{"compound": "Sr₆Zn₅Al", "space_group": "Cmmm", "system": "strontium-site barium (Ba_{Sr}) (8-fold site), x_Ba = 8.33%", "method": "HSE06", "D(E) averaged from about 0.4 eV below to about 0.4 eV above EF [states/eV per atom]": 0.612}
{"compound": "Ti₂AlN MAX phase", "system": "titanium-site lead (Pb_{Ti}), 1 in every 16 substituted", "method": "PBEsol", "D(E) averaged from about 0.4 eV below to about 0.4 eV above EF [states/eV per atom]": 0.438}
{"compound": "La10Ge3As3", "space_group": "P31m", "system": "neutral La vacancy (next to 3 As, 3 Ge and 8 La), 48-atom cell", "method": "PBEsol", "D(E) averaged from about 0.4 eV below to about 0.4 eV above EF [states/eV per atom]": 0.991}
{"compound": "DyNi₄Cd", "space_group": "F4̄3m", "method": "HSE03", "remark": "not the ground state", "D(E) averaged from about 0.4 eV below to about 0.4 eV above EF [states/eV per atom]": 0.915, "spin polarization near the Fermi level [%]": -71.93, "largest local spin magnetic moment μ_spin [Bohr magnetons]": 4.587}
{"compound": "VMo₅Ge₂", "space_group": "P4̄m2", "method": "BEEF-vdW", "D(E) averaged from about 0.4 eV below to about 0.4 eV above EF [states/eV per atom]": 0.523}
{"compound": "Ba₂Pd₄AuGe₃", "space_group": "P4̄m2", "method": "r2SCAN", "D(E) averaged from about 0.4 eV below to about 0.4 eV above EF [states/eV per atom]": 0.513}
{"compound": "La₆As₂S", "space_group": "C2/m", "method": "r2SCAN", "D(E) averaged from about 0.4 eV below to about 0.4 eV above EF [states/eV per atom]": 0.961, "polycrystalline shear modulus in the Voigt-Reuss-Hill approximation [GPa]": 22.01, "aggregate Young's modulus Y (VRH) [GPa]": 57.08, "polycrystalline Poisson's ratio ν (Hill average)": 0.296, "isotropic aggregate VP [km s⁻¹]": 3.532, "aggregate shear-wave velocity VS [km s⁻¹]": 1.900}
{"compound": "MoCuAl₂", "space_group": "P4/mmm", "system": "aluminum-site indium (In_{Al}), x_In = 25%", "method": "mBEEF", "D(E) averaged from about 0.4 eV below to about 0.4 eV above EF [states/eV per atom]": 0.414, "spin polarization near the Fermi level [%]": 18.04, "net spin magnetization integrated over the cell [Bohr magnetons]": 1.169, "largest local spin magnetic moment μ_spin [Bohr magnetons]": 0.517}
{"compound": "Au₃Ag₄In₅", "space_group": "Cm", "system": "indium-site cadmium (Cd_{In}) (next to 4 Ag, 2 Au and 3 In), 1 in every 15 substituted", "method": "HSE06", "D(E) averaged from about 0.4 eV below to about 0.4 eV above EF [states/eV per atom]": 0.232}
{"compound": "Ca₂Pt₂Pd₂P₃", "space_group": "I4̄m2", "system": "neutral phosphorus-site vacancy (V_{P}) (5-fold site), 36-atom supercell", "method": "HISS", "D(E) averaged from about 0.4 eV below to about 0.4 eV above EF [states/eV per atom]": 0.291}
{"compound": "Pt₆AgIn", "space_group": "P4/mmm", "method": "AM05", "D(E) averaged from about 0.4 eV below to about 0.4 eV above EF [states/eV per atom]": 0.834}
{"compound": "Mn6BGe2", "space_group": "P31m", "system": "neutral Ge vacancy, 27-atom cell", "method": "r2SCAN+rVV10", "D(E) averaged from about 0.4 eV below to about 0.4 eV above EF [states/eV per atom]": 0.505, "spin polarization near the Fermi level [%]": -32.69, "net spin magnetization integrated over the cell [Bohr magnetons]": 58.62, "largest local spin magnetic moment μ_spin [Bohr magnetons]": 3.677}
{"compound": "SrRu₂SiP", "space_group": "I4mm", "method": "r2SCAN", "D(E) averaged from about 0.4 eV below to about 0.4 eV above EF [states/eV per atom]": 0.416}
{"compound": "HfCuAl₅", "space_group": "P4/mmm", "system": "copper-site zinc (Zn_{Cu}), 1 in every 4 substituted", "method": "HSEsol", "D(E) averaged from about 0.4 eV below to about 0.4 eV above EF [states/eV per atom]": 0.349}
{"compound": "NiAl2", "space_group": "I4/mmm", "system": "In substituting for Al (10-fold site), 1 in 20", "method": "r2SCAN+SOC", "D(E) averaged from about 0.4 eV below to about 0.4 eV above EF [states/eV per atom]": 0.369}
{"compound": "Ca2Ni4Al3Ga", "space_group": "C222", "method": "r2SCAN-L", "D(E) averaged from about 0.4 eV below to about 0.4 eV above EF [states/eV per atom]": 0.573}
{"compound": "Hf₄Ta₄TeSe₃", "space_group": "I4mm", "method": "r2SCAN-L", "D(E) averaged from about 0.4 eV below to about 0.4 eV above EF [states/eV per atom]": 0.575}
{"compound": "Zr₃Pd₄Ge₂Si₂", "space_group": "C2/m", "system": "neutral zirconium-site vacancy (V_{Zr}) (6-fold site), 33-atom supercell", "method": "PBEsol", "D(E) averaged from about 0.4 eV below to about 0.4 eV above EF [states/eV per atom]": 0.381}
{"compound": "La5Ge2Te", "space_group": "Fmmm", "system": "Bi substituting for Ge (site 2 of 2), 1 in 8", "method": "MS1", "D(E) averaged from about 0.4 eV below to about 0.4 eV above EF [states/eV per atom]": 1.083}
{"compound": "L12 VIr₃", "system": "iridium-site arsenic (As_{Ir}), 1 in every 24 substituted", "method": "HSE06", "D(E) averaged from about 0.4 eV below to about 0.4 eV above EF [states/eV per atom]": 0.409}
{"compound": "ordered Ag₃In₀.₂₅Al₀.₇₅", "space_group": "P4/mmm", "method": "PBEsol", "remark": "doubtful", "D(E) averaged from about 0.4 eV below to about 0.4 eV above EF [states/eV per atom]": 0.318}
{"compound": "V₂TiMoO₈", "space_group": "Cmm2", "system": "oxygen-site nitrogen (N_{O}) (site 3 of 4), 1 in every 16 substituted", "method": "HSE06", "D(E) averaged from about 0.4 eV below to about 0.4 eV above EF [states/eV per atom]": 0.078, "spin polarization near the Fermi level [%]": 88.80, "net spin magnetization integrated over the cell [Bohr magnetons]": 7, "largest local spin magnetic moment μ_spin [Bohr magnetons]": 1.491}
{"compound": "Sr₂ScAu₄Ga₃", "space_group": "P4̄m2", "method": "GAM", "D(E) averaged from about 0.4 eV below to about 0.4 eV above EF [states/eV per atom]": 0.581}
{"compound": "SrZn₂Al₅", "space_group": "Immm", "system": "aluminum-site cadmium (Cd_{Al}) (7-fold site), 1 in every 20 substituted", "method": "optB88-vdW", "D(E) averaged from about 0.4 eV below to about 0.4 eV above EF [states/eV per atom]": 0.274}
{"compound": "Mg₄Pd₂Sn₅", "space_group": "P2/m", "system": "tin-site gallium (Ga_{Sn}) (site 2 of 3), 1 in every 15 substituted", "method": "HSE06", "D(E) averaged from about 0.4 eV below to about 0.4 eV above EF [states/eV per atom]": 0.311}
{"compound": "Sc₄SbS₃", "space_group": "P6₃/mmc", "method": "r2SCAN", "D(E) averaged from about 0.4 eV below to about 0.4 eV above EF [states/eV per atom]": 0.468}
{"compound": "TiPtCu₄", "space_group": "F4̄3m", "method": "r2SCAN", "D(E) averaged from about 0.4 eV below to about 0.4 eV above EF [states/eV per atom]": 0.468}
{"compound": "ZrMnFeP₂", "space_group": "I4̄m2", "system": "neutral manganese-site vacancy (V_{Mn}), 25-atom supercell", "method": "PBEsol", "D(E) averaged from about 0.4 eV below to about 0.4 eV above EF [states/eV per atom]": 0.683}
{"compound": "Sc₄As₃Se", "space_group": "Cmmm", "system": "neutral selenium-site vacancy (V_{Se}), 32-atom supercell", "method": "HSE06", "D(E) averaged from about 0.4 eV below to about 0.4 eV above EF [states/eV per atom]": 0.241}
{"compound": "V₄InC₂Sb", "space_group": "P6̄m2", "system": "indium-site mercury (Hg_{In}), 1 in every 4 substituted", "method": "HSE06", "D(E) averaged from about 0.4 eV below to about 0.4 eV above EF [states/eV per atom]": 0.504}
{"compound": "TaGe₂ (tantalum digermanide)", "space_group": "P3₂12", "system": "germanium-site nickel (Ni_{Ge}), 1 in every 18 substituted", "method": "r2SCAN", "remark": "doubtful: the average over energy may be far from the value at the Fermi level itself, and can even change the other way", "D(E) averaged from about 0.4 eV below to about 0.4 eV above EF [states/eV per atom]": 0.320}
{"compound": "MnCuZn₆", "space_group": "P4/mmm", "system": "manganese-site chromium (Cr_{Mn}), 1 in every 4 substituted", "method": "r2SCAN", "D(E) averaged from about 0.4 eV below to about 0.4 eV above EF [states/eV per atom]": 0.286, "spin polarization near the Fermi level [%]": -22.83, "largest local spin magnetic moment μ_spin [Bohr magnetons]": 3.739}